When a gallium monovacancy in zinc blende gallium arsenide (charge -1, spin 1, about C3v symmetry, nucleus: Ga with 4 As at 2.44 to 2.47 Å, 2.44 Å from the atom with the most spin, mean of 3 alike) is calculated with r2SCAN on HSE06 geometries (remark: probably depends on the cell's size), the net spin within the atom's Voronoi cell is 0.008 electrons.
We ran LAK on r2SCAN geometries on an In atom (bonded to 5 O; to 6 O without the defect; 2.70 Å from the defect) at an O vacancy (charge 0; the missing O was bonded to 2 In and 1 Ga; nearest metals Ga at 1.8 Å, In at 1.8 Å, In at 2.7 Å, Ga at 2.9 Å and Zn at 3.3 Å) in a-InGaZnO<sub>4</sub> at a low density of 5.53 g/cm³ (remark: such values missed their lab check, which had only other elements; a learned potential made the glass) and found that its quadrupole coupling constant C_Q of ¹¹⁵In is 233 MHz.